First-principles data

We ran transition-state theory on r2SCAN+rVV10 (no better than guessing on published processes) on the initial uptake of tricarbonyl(1,3-cyclohexadiene)ruthenium after the inhibitor bis(dimethylamino)dimethylsilane (100 Pa; a full layer wherever it stays) on pair of bare Ru(0001) and, as its reference, amorphous SiO2 with 4.1 OH/nm² (p_precursor = 10 Pa) (remark: this method missed its lab check on sticking probabilities; first steps on ideal surfaces, not a film's selectivity; one patch of a glass that a learned potential made; the slab has a lower form; this approach missed its lab check on selectivity; uptake on Ru(0001) is rough; uptake on SiO2 may be too high) and found that its log10 of the uptake rate on Ru(0001) over that on SiO2 (150 °C) is 7.7, its log10 of the uptake rate on Ru(0001) over that on SiO2 (250 °C) is 5.9 and its log10 of the uptake rate on Ru(0001) over that on SiO2 (350 °C) is 4.6.